Calculated properties

Crystal & Space group & System & Method & Remark & Energy relative to the I41/amd structure [meV/atom] \\
\hline
wurtzite copper(I) chloride & P6$_{3}$mc & - & PET-MAD-S 1.6+D3(BJ) (machine-learned potential) & - & -18.31 \\
hcp rubidium & P6$_{3}$/mmc & - & SevenNet-l3i5 (machine-learned potential) & - & 0.000 \\
copper thiochromite & Fd$\bar{3}$m & initial structure: Fd-3m & LDA & doubtful: it includes the strain energy of another functional's geometry & 0.03 \\
sodium lanthanum sulfide & R$\bar{3}$m & - & PBE+D3(BJ) & doubtful: it includes the strain energy of another functional's geometry & -3.99 \\
CaZnO$_{2}$ & P3m1 & - & PBEsol & - & 91.25 \\
antimony & Cmmm & - & LDA & doubtful: it includes the strain energy of another functional's geometry & -84.01 \\